Simulation summary

| Formula | Symmetry | System | Functional | Remark | Result |
|---|---|---|---|---|---|
| NiFe | P-6m2 | (11-20) surface, 6.2 Å film | r2SCAN | - | E_vac − EF 4.16 eV |
| NiPdGeSi | Pmn21 | substitutional Al impurity at the Ge site, 1 of 8 replaced | PBE | doubtful: it includes the strain energy of another functional's geometry | substitutional energy -0.68 eV |
| Cd3Se2Te | P-3m1 | Br substituting for Te, 1 in 4 | LDA | - | electronic density of states near the Fermi level (within about 0.4 eV) 0.166 states/eV per atom |
| NbTaNa2O6 | R3 | neutral Nb vacancy defect, 40-site supercell | r2SCAN | - | total magnetic moment per cell 5 Bohr magnetons; largest on-site spin moment 0.778 Bohr magnetons |